compound	space group	method	result
Mg<sub>2</sub>LiCd<sub>3</sub>Cu<sub>2</sub>	C222, #21	PBEsol	volume 16.9 Å3/atom
YCuZnAl<sub>2</sub>	I4mm, #107	PET-OMat-S (machine-learned potential)	elastic stiffness constant C<sub>44</sub> 53.73 GPa; Poisson's ratio from the Hill-averaged bulk and shear moduli 0.297; longitudinal sound speed in the polycrystalline material 5.174 km/s; transverse wave speed c<sub>T</sub> in a polycrystalline solid 2.779 km/s; θ<sub>D</sub> from the mean sound velocity 352.7 K